{"compound": "H-passivated Si(001)-2×1, except at the reaction site, with a single subsurface Ge atom just below that site", "system": "reaction SiHCl3(g) → SiHCl2* + Cl* (dissociative adsorption) at the two atoms of one dimer (bare Si and bare Si), A = 2.36 nm² per surface cell", "method": "transition-state theory on ωB97M-V//r2SCAN+rVV10", "remark": "r2SCAN+rVV10 missed its lab check on barriers", "log10 of the rate constant of crossing the barrier in s⁻¹ (from the adsorbed state, 800 °C)": 10.9, "log10 of the rate constant of crossing the barrier in s⁻¹ (from the adsorbed state, 1000 °C)": 11.1}
{"compound": "NH2- and H-passivated Si(100)-2×1 with one of each per dimer, lined up on opposite sides of the dimer row", "system": "reaction N-H* + AlMe2(OiPr) → N-AlMe(OiPr)* + CH4 (first ligand exchange), in-plane supercell area of 1.18 nm²", "method": "transition-state theory on rev-vdW-DF2//r2SCAN+rVV10", "remark": "r2SCAN+rVV10 missed its lab check on barriers", "log10 of the rate constant of crossing the barrier in s⁻¹ (from the adsorbed state, 100 °C)": -0.4, "log10 of the rate constant of crossing the barrier in s⁻¹ (from the adsorbed state, 200 °C)": 2.4, "log10 of the rate constant of crossing the barrier in s⁻¹ (from the adsorbed state, 300 °C)": 4.2, "log10 of the rate constant of crossing the barrier in s⁻¹ (from the adsorbed state, 400 °C)": 5.5}
{"compound": "amorphous SiO2 with 4.1 OH per nm²", "system": "reaction O-H* + (O)2WF4* → (O)3WF3* + HF (later ligand exchange; following O-H* + WF6 → O-WF5* + HF and then O-H* + O-WF5* → (O)2WF4* + HF; the grafted W is bonded to two O of the surface), 1.45 nm² cell", "method": "transition-state theory on r2SCAN+rVV10", "remark": "this method missed its lab check on barriers; a higher saddle may lie on the way; may be largely strain; one patch of a glass that a learned potential made", "log10 of the rate constant of crossing the barrier in s⁻¹ (100 °C)": -14.5, "log10 of the rate constant of crossing the barrier in s⁻¹ (200 °C)": -8.9, "log10 of the rate constant of crossing the barrier in s⁻¹ (300 °C)": -5.3, "log10 of the rate constant of crossing the barrier in s⁻¹ (400 °C)": -2.8}
{"compound": "otherwise clean Si(001)-2×1, with one Ga atom just under the site", "system": "reaction H* + H* → H2(g) (recombinative desorption) at the two atoms of one dimer (Si-H and Si-H), 2.36 nm² cell", "method": "transition-state theory on rev-vdW-DF2//r2SCAN+rVV10", "remark": "r2SCAN+rVV10 missed its lab check on barriers", "log10 of the rate constant of crossing the barrier in s⁻¹ (400 °C)": -3.7, "log10 of the rate constant of crossing the barrier in s⁻¹ (600 °C)": 0.3, "log10 of the rate constant of crossing the barrier in s⁻¹ (800 °C)": 2.7, "log10 of the rate constant of crossing the barrier in s⁻¹ (1000 °C)": 4.4}
{"compound": "clean Ge(001)-(2×1) under −1.5% biaxial strain", "system": "reaction BH3(g) → BH2* + H* (dissociative adsorption) at the two atoms of one dimer (bare Ge and bare Ge), A = 2.48 nm² per surface cell", "method": "transition-state theory on rev-vdW-DF2//r2SCAN+rVV10", "remark": "r2SCAN+rVV10 missed its lab check on barriers", "log10 of the rate constant of crossing the barrier in s⁻¹ (from the adsorbed state, 300 °C)": 11.6, "log10 of the rate constant of crossing the barrier in s⁻¹ (from the adsorbed state, 400 °C)": 11.8, "log10 of the rate constant of crossing the barrier in s⁻¹ (from the adsorbed state, 500 °C)": 12.0}
{"compound": "(0001) surface of β-Si3N4 covered by 6.0 NH2 and 6.0 NH per nm²", "system": "reaction N-SiH(NMe2)2* + N2H4 → N-SiH(NMe2)(NHNH2)* + HNMe2 (co-reactant's ligand exchange; following N-H* + SiH(NMe2)3 → N-SiH(NMe2)2* + HNMe2; the grafted Si is bonded to one NH of the surface), A = 1.50 nm² per surface cell", "method": "transition-state theory on r2SCAN+rVV10", "remark": "this method missed its lab check on barriers; a higher saddle may lie on the way", "log10 of the rate constant of crossing the barrier in s⁻¹ (from the adsorbed state, 300 °C)": -0.8, "log10 of the rate constant of crossing the barrier in s⁻¹ (from the adsorbed state, 400 °C)": 1.1}
{"compound": "H-passivated Si(001)-2×1, except at the reaction site, with a single subsurface Sb atom just below that site", "system": "reaction SiHCl3(g) → SiHCl2* + Cl* (dissociative adsorption) at the two atoms of one dimer (bare Si and bare Si), A = 2.36 nm² per surface cell", "method": "transition-state theory on HSE06-D3(BJ)//r2SCAN+rVV10", "remark": "r2SCAN+rVV10 missed its lab check on barriers; a lower path may exist", "log10 of the rate constant of crossing the barrier in s⁻¹ (from the adsorbed state, 800 °C)": 10.7, "log10 of the rate constant of crossing the barrier in s⁻¹ (from the adsorbed state, 1000 °C)": 10.9}
{"compound": "hydroxylated m-HfO2(-111), OH_t = 2.3 nm⁻² and OH_br = 2.3 nm⁻² (t = terminal, br = bridging)", "system": "reaction O-H* + Si2Cl6 → O-Si(SiCl3)Cl2* + HCl (first ligand exchange; SiCl3 = trichlorosilyl), A = 1.31 nm² per surface cell", "method": "transition-state theory on r2SCAN+rVV10", "remark": "this method missed its lab check on barriers; a higher saddle may lie on the way; the saddle may be that of another motion", "log10 of the rate constant of crossing the barrier in s⁻¹ (from an intermediate, 100 °C)": 2.8, "log10 of the rate constant of crossing the barrier in s⁻¹ (from an intermediate, 200 °C)": 5.0, "log10 of the rate constant of crossing the barrier in s⁻¹ (from an intermediate, 300 °C)": 6.5, "log10 of the rate constant of crossing the barrier in s⁻¹ (from an intermediate, 400 °C)": 7.5}
{"compound": "clean AlAs(110) surface", "system": "reaction In (adatom) + Al (top layer) → In (top layer) + Al (adatom) (an adatom's exchange into the top layer), A = 1.36 nm² per surface cell", "method": "transition-state theory on rev-vdW-DF2//r2SCAN+rVV10", "remark": "not checked against measurements", "log10 of the rate constant of crossing the barrier in s⁻¹ (400 °C)": 1.4, "log10 of the rate constant of crossing the barrier in s⁻¹ (550 °C)": 3.5, "log10 of the rate constant of crossing the barrier in s⁻¹ (700 °C)": 4.9}
{"compound": "Mo(110) whose terrace holds 0.9 F atoms per nm²", "system": "etch step *MoF4 + *F → MoF5(g) (the Mo is an adatom, and takes F from the terrace), surface area of 1.12 nm² per cell", "method": "transition-state theory on RPBE//r2SCAN+rVV10", "remark": "not checked against measurements; the products lie above the transition state", "log10 of the rate constant of crossing the barrier in s⁻¹ (25 °C)": -6.3, "log10 of the rate constant of crossing the barrier in s⁻¹ (250 °C)": 1.7, "log10 of the rate constant of crossing the barrier in s⁻¹ (600 °C)": 5.9}
{"compound": "a-InGaZnO4 surface, OH coverage 6.9 nm⁻²", "system": "reaction O-H* + O-MoO2Cl* → (O)2MoO2* + HCl (later ligand exchange; following O-H* + MoO2Cl2 → O-MoO2Cl* + HCl; the grafted Mo is bonded to one O and one OH of the surface), A = 1.16 nm² per surface cell", "method": "transition-state theory on RPBE//r2SCAN+rVV10", "remark": "r2SCAN+rVV10 missed its lab check on barriers; one patch of a glass that a learned potential made; the products lie above the transition state", "log10 of the rate constant of crossing the barrier in s⁻¹ (100 °C)": 8.8, "log10 of the rate constant of crossing the barrier in s⁻¹ (200 °C)": 9.5, "log10 of the rate constant of crossing the barrier in s⁻¹ (300 °C)": 10.0, "log10 of the rate constant of crossing the barrier in s⁻¹ (400 °C)": 10.4}
{"compound": "Al(111) whose terrace holds 3.6 F atoms per nm²", "system": "etch step *AlF2 + *F → AlF3(g) (the Al is an adatom, and takes F from the terrace), surface area of 1.10 nm² per cell", "method": "transition-state theory on r2SCAN+rVV10", "remark": "not checked against measurements; a higher saddle may lie on the way; the products lie above the transition state", "log10 of the rate constant of crossing the barrier in s⁻¹ (25 °C)": 9.9, "log10 of the rate constant of crossing the barrier in s⁻¹ (250 °C)": 11.4, "log10 of the rate constant of crossing the barrier in s⁻¹ (600 °C)": 12.1}
{"compound": "Nb(110) whose terrace holds 7.3 F atoms per nm²", "system": "etch step *NbF2 + *F → NbF3(g) (the Nb is an adatom, and takes F from the terrace), surface area of 1.23 nm² per cell", "method": "transition-state theory on r2SCAN+rVV10", "remark": "not checked against measurements; the products lie above the transition state", "log10 of the rate constant of crossing the barrier in s⁻¹ (25 °C)": 0.2, "log10 of the rate constant of crossing the barrier in s⁻¹ (250 °C)": 5.7, "log10 of the rate constant of crossing the barrier in s⁻¹ (600 °C)": 8.6}
{"compound": "hydroxyl-terminated α-Al2O3(0001), 15.3 bridging OH per nm²", "system": "reaction Ru(dmbd)(CO)3 → Ru(dmbd)(CO)2* + CO (neutral ligand's displacement; dmbd = 2,3-dimethylbutadiene), A = 1.37 nm² per surface cell", "method": "transition-state theory on rev-vdW-DF2//r2SCAN+rVV10", "remark": "not checked against measurements", "log10 of the rate constant of crossing the barrier in s⁻¹ (from the adsorbed state, 100 °C)": -9.0, "log10 of the rate constant of crossing the barrier in s⁻¹ (from the adsorbed state, 200 °C)": -4.2, "log10 of the rate constant of crossing the barrier in s⁻¹ (from the adsorbed state, 300 °C)": -1.0, "log10 of the rate constant of crossing the barrier in s⁻¹ (from the adsorbed state, 400 °C)": 1.3}
{"compound": "otherwise H-covered Si(001)-2×1", "system": "reaction Ge2H6(g) → GeH3* + GeH3* (dissociative adsorption; GeH3 goes to the Si atom and GeH3 to the C atom) at the two atoms of one dimer (bare Si and bare C), 2.36 nm² cell", "method": "transition-state theory on HSE06-D3(BJ)//r2SCAN+rVV10", "remark": "r2SCAN+rVV10 missed its lab check on barriers", "log10 of the rate constant of crossing the barrier in s⁻¹ (from the adsorbed state, 800 °C)": 10.0, "log10 of the rate constant of crossing the barrier in s⁻¹ (from the adsorbed state, 1000 °C)": 10.4}